{"formula": "B1 TiC", "case": "under +3.38% shear between [110] and [001]", "xc": "DFT-PBEsol", "nearest-neighbor distance averaged over all atoms [Å]": 2.147, "min. C–1NN distance [Å]": 2.147, "maximum first-shell C–neighbour separation r_max [Å]": 2.147}
{"formula": "AuIn2", "sg": "Fm-3m", "case": "+2% uniaxial strain along [110], other dimensions held", "xc": "DFT-PBEsol", "nearest-neighbor distance averaged over all atoms [Å]": 2.837, "min. In–1NN distance [Å]": 2.837, "maximum first-shell In–neighbour separation r_max [Å]": 2.859}
{"formula": "TaVB₂", "sg": "P6̄m2, #187", "case": "at the lattice parameters of VTaC₂", "xc": "DFT-PBEsol", "nearest-neighbor distance averaged over all atoms [Å]": 2.066, "⟨d⟩ from the B site to its 5 NNs [Å]": 2.086}
{"formula": "CdLiN", "sg": "F4̄3m, #216", "case": "at the lattice parameters of LiZnN", "xc": "DFT-PBEsol", "nearest-neighbor distance averaged over all atoms [Å]": 2.104, "⟨d⟩ from the Cd site to its 4 NNs [Å]": 2.104}
{"formula": "ZrNb₃N₄", "sg": "P6̄m2, #187", "case": "at the lattice parameters of Hf₃ZrN₄", "xc": "DFT-PBEsol", "nearest-neighbor distance averaged over all atoms [Å]": 2.243, "⟨d⟩ from the Nb site to its 6 NNs [Å]": 2.247}
{"formula": "Ni₂LaP₂", "sg": "I4/mmm, #139", "case": "at the lattice parameters of CaNi₂P₂", "xc": "DFT-PBEsol", "nearest-neighbor distance averaged over all atoms [Å]": 2.387, "⟨d⟩ from the La site to its 16 NNs [Å]": 2.994}
{"formula": "GaTi₂C MAX phase", "sg": "P6₃/mmc, #194", "case": "at the lattice parameters of Ti₂AlC", "xc": "DFT-PBEsol", "nearest-neighbor distance averaged over all atoms [Å]": 2.287, "⟨d⟩ from the Ga site to its 12 NNs [Å]": 2.949}
{"formula": "LiPtAl2", "sg": "Fm-3m", "case": "on the lattice of LiPtGa2", "xc": "DFT-PBEsol", "nearest-neighbor distance averaged over all atoms [Å]": 2.636, "⟨d⟩ from the Al site to its 8 NNs [Å]": 2.636}